Computed values

Task: estimate the r²SCAN with semicore states result for an O atom (bonded to 1 Ga and 3 Zn at 1.88 to 2.08 Å) in amorphous indium gallium zinc oxide with an atomic ratio of In:Ga:Zn = 1:1:2 (quenched sample no. 8, free of defects) (remark: such values missed their lab check; a learned potential made the glass).
Answer: ¹⁷O quadrupolar coupling constant C_Q -4.23 MHz